{"formula": "α-cristobalite SiO2(101) with 4.9 single silanols per nm²", "case": "band of the bend of OH bonded to Si (mixed with the Si-O stretch of OH bonded to Si; motion of the slab's own bonds; the 2nd highest in wavenumber of 3 such; one mode per cell) at the reacting site before the step Hf-O-H* + TiCl4 → Hf-O-TiCl3* + HCl (earlier: HfCl4 binds at O-H and loses Cl as HCl, then H2O replaces the grafted group's Cl with OH, releasing HCl (three times)), 1.6 nm² cell", "xc": "r2SCAN+rVV10", "remark": "such values missed their lab check in r2SCAN+rVV10", "harm. freq. [cm^-1]": 987}